DFT results

| Crystal | Space group | Case | Functional | Calculated smallest direct gap [eV] | experiment |
|---|---|---|---|---|---|
| In₂CS | P3m1 | - | hybrid DFT (HSE06) | 0.260 | - |
| Sc₂Ge₂S₅ | P3̄m1 | - | hybrid DFT (HSE06) | 1.370 | - |
| InSb | F4̄3m | in the GaSb lattice | hybrid DFT (HSE06) | 1.178 | unstrained InSb (zincblende, F-43m): band gap = 0.18 eV (298 K) |
| GaAlN2 | P3m1 | - | r2SCAN+rVV10 | 3.230 | - |
| Ti₂HfPb₃O₉ | Pmm2 | - | DFT-PBEsol | 2.273 | - |
| SnGeO4 | Pmn21 | -1.6% biaxial strain in the (001) plane | HSE06@PBE | 2.578 | - |
| Zn₅CaO₆ | R3 | - | HSE06@PBE | 2.946 | - |
| 24R-SiC | - | - | GFN1-xTB (tight binding) | 2.834 | SiC (3C, F-43m): smallest direct gap = 6.0 eV (298 K) |